First-principles data

At the PBEsol level, HfZr2NbO8 (space group R-3m) (at 2.5 GPa) shows a cell volume per atom of 10.5 A^3/atom.

At the PBE level, ilmenite-type nickel titanate (-1.2% biaxial strain in the (0001) plane) shows a cell length a of 5.005 Å, a lattice parameter c of 13.97 Å, a density ρ of 5.080 g/cm3, a mean nearest-neighbour distance of 1.908 Å, a minimum first-shell coordination distance d_min of O of 1.875 Å and a distance from O to its farthest first-shell neighbor of 2.116 Å. In the lab, unstrained NiTiO3 (hexagonal, R-3) shows a density of 5 g/cm³ (298 K). In the lab, unstrained NiTiO3 (ilmenite, R-3) shows a = 5.044, c = 13.819 Å.